Simulation summary

HSE06 on r2SCAN geometries run on InGaZnO4 with an amorphous structure, O atom (bonded to 1 In, 2 Ga and 1 Zn; 3.96 Å from the defect) at interstitial H (charge -1; as a hydroxyl; nearest metals Zn at 2.4 Å, Zn at 2.4 Å, Zn at 2.5 Å, In at 2.7 Å and Ga at 2.8 Å) (remark: such values missed their lab check; a learned potential made the glass; metals trap two of the electrons, and in HSE06 such forms are almost never as stable as charge +1; includes a lasting rearrangement of the glass) finished: ¹⁷O quadrupole coupling C_Q (eQV_zz/h) = 3.10 MHz